| compound | space group | system | method | remark | A_iso(¹³⁹La) [MHz] | axial component T of the ¹³⁹La A-tensor (A∥ = a_iso + 2T) [MHz] |
|---|---|---|---|---|---|---|
| hexagonal La2O3 | P-3m1 | Si on La's site, charge 0, spin 1/2, about Cs symmetry, nucleus: La with 7 O at 2.39 to 2.85 Å, with the most spin, mean of 2 alike | HSE06 | hardly checked against measurements for such a metal; this charge is never the stable one; probably depends on the cell's size; the orbital term is left out, and may be large; the isotropic part lacks core polarization | 32.5 | 10.5 |